Simulation summary

Crystal; Symmetry; System; Theory; Remark; Result
InB2AsSb2; P3m1; -; BEEF-vdW; without LO-TO splitting; ω_max(Γ) 583 1/cm
EuZn3In; I4mm; -; SevenNet-l3i5 (machine-learned potential); -; average volume per atom 22.2 Å³/atom
ZrMoSe4; P-6m2; at the lattice parameters of TiMoSe4; rVV10; -; calculated electronic band gap 0.00 eV
Cs2ZnCl2F3; Cmmm; -; DFT (PBEsol); doubtful: the cell and its end members may not have kept one structure; excess enthalpy over a mechanical mixture of P4/mmm Cs2ZnF5 and P4/mmm Cs2ZnCl5 -39.39 meV atom⁻¹